Calculated properties

* ZnFe2Ti3 [P4/mmm]: HSE06 volume 13.5 Å³/atom